First-principles data

At the r2SCAN meta-GGA level, an O atom (bonded to 1 In, 1 Ga and 1 Zn at 1.80 to 2.16 Å) in amorphous InGaZnO4 (cooled at 3 K/ps) (defect-free, quenched sample 2) (remark: such values missed their lab check; a learned potential made the glass) shows a ¹⁷O NMR quadrupolar coupling parameter C_Q of 4.94 MHz and a η (EFG) of 0.32.

At the r2SCAN meta-GGA level, an O atom (bonded to 4 In; 2.54 Å from the defect) at an O vacancy (charge +2; the missing O was bonded to 3 In and 1 Zn; nearest metals In at 2.3 Å, In at 2.3 Å, Zn at 2.6 Å, In at 2.6 Å and In at 3.7 Å) in amorphous InGaZnO_x (In/Ga/Zn molar ratio 5/1/3) (remark: such values missed their lab check; a learned potential made the glass) shows a ¹⁷O NMR quadrupolar coupling parameter C_Q of 2.82 MHz and a η (EFG) of 0.85.